{"formula": "bare Al(111)", "case": "surface Al atom (bonded to 6 Al, and to 2 O of the adsorbate; 0.2 Å above the adsorbate-free surface's top heavy atom) beside reacted O3 (split into 3 × O (on Al)), coverage 0.91 per nm²", "xc": "r²SCAN+rVV10", "remark": "other products may be lower", "length of the shortest aluminum–aluminum bond [angstrom]": 2.75, "Al-Al bond length (max) [angstrom]": 2.91, "d(Al–O_ads) [angstrom]": 1.82}